N adatom overlayer on Ru(101̄5) (simulation cell of 1.35 nm² in the surface plane) was studied in rev-vdW-DF2 (remark: the surface itself rearranges; lies above a mixture of thinner and denser layers in rev-vdW-DF2), where its E_f per adsorbate at 17.7 nm⁻² (average, referenced to N₂(g)) equals 0.15 eV.

Within rev-vdW-DF2, an adlayer of MoCp on Mo(110) (simulation cell of 1.75 nm² in the surface plane) (remark: not checked against measurements; lies above a mixture of thinner and denser layers in rev-vdW-DF2) is found to have an adlayer formation energy per adsorbate at 1.1/nm², with bulk Mo, gaseous CH₄ and gaseous H₂ as reference states of 4.46 eV and an adlayer formation energy per adsorbate at 2.3/nm², with bulk Mo, gaseous CH₄ and gaseous H₂ as reference states of 4.50 eV.